First-principles data

As1 Ga4 N1 P2 (#121), +1.8% shear strain between [110] and [001] by GFN1-xTB (tight binding) → energy difference ΔE with respect to the unstrained lattice 1.028 meV atom⁻¹, shear stress τ 0.915 GPa